RPBE run on stepped Pt(100) surface with a single Zr adatom at a close-packed step (remark: the same calculation in r2SCAN+rVV10 missed its lab check on metal adatoms; the adatom is metastable, as it's lower once it enters or rearranges the surface) finished: E_ads at the step foot (vs. free atom, negative = bound) = -8.712 eV
GGA-PBEsol run on single Ti adatom at an A step (with a square microfacet) of Al(111) (remark: the same calculation in r2SCAN+rVV10 missed its lab check on metal adatoms; the adatom is metastable, as it's lower once it enters or rearranges the surface) finished: E_ads at the step foot (vs. free atom, negative = bound) = -4.914 eV
RPBE run on single In adatom at a triangular-microfacet step edge (B step) on the (111) face of Pd (remark: the same calculation in r2SCAN+rVV10 missed its lab check on metal adatoms; the slab's magnetism may be an artefact) finished: E_ads at the step foot (vs. free atom, negative = bound) = -3.627 eV
RPBE run on a single Ag adatom at an A step (with a square microfacet) of Hf(0001) (remark: the same calculation in r2SCAN+rVV10 missed its lab check on metal adatoms; the program warned about an electronic state; the slab's magnetism may be an artefact) finished: E_ads at the step foot (vs. free atom, negative = bound) = -2.850 eV
GGA-PBEsol run on single Ir adatom at an A step (with a square microfacet) of Os(0001) (remark: the same calculation in r2SCAN+rVV10 missed its lab check on metal adatoms) finished: E_ads at the step foot (vs. free atom, negative = bound) = -8.652 eV
r²SCAN+rVV10 run on stepped Ag(100) surface with a single Ti adatom at a close-packed step (remark: this method missed its lab check on metal adatoms; the adatom is metastable, as it's lower once it enters or rearranges the surface) finished: E_ads at the step foot (vs. free atom, negative = bound) = -3.258 eV
GGA-PBEsol run on a single Mg adatom at an A step (with a square microfacet) of Ir(111) (remark: the same calculation in r2SCAN+rVV10 missed its lab check on metal adatoms) finished: E_ads at the step foot (vs. free atom, negative = bound) = -3.956 eV
r²SCAN+rVV10 run on single Au adatom at an A step (with a square microfacet) of Re(0001) (remark: this method missed its lab check on metal adatoms) finished: E_ads at the step foot (vs. free atom, negative = bound) = -4.578 eV
r²SCAN+rVV10 run on single Ag adatom at an A step (with a square microfacet) of Au(111) (remark: this method missed its lab check on metal adatoms) finished: E_ads at the step foot (vs. free atom, negative = bound) = -3.164 eV
RPBE run on stepped Rh(100) surface with a single Pt adatom at a close-packed step (remark: the same calculation in r2SCAN+rVV10 missed its lab check on metal adatoms) finished: E_ads at the step foot (vs. free atom, negative = bound) = -4.960 eV
r²SCAN+rVV10 run on single W adatom at a triangular-microfacet step edge (B step) on the (111) face of Cu (remark: this method missed its lab check on metal adatoms; the adatom is metastable, as it's lower once it enters or rearranges the surface; functionals disagree on its spin) finished: E_ads at the step foot (vs. free atom, negative = bound) = -4.292 eV